compound & symmetry & case & method & CBM effective mass [m0] \\
\hline
antimony telluride (Sb2Te3) & - & freestanding sheet & LDA & 0.10 \\
monoclinic CSiO4 & C2, no. 5 & - & PBE+U & 0.63 \\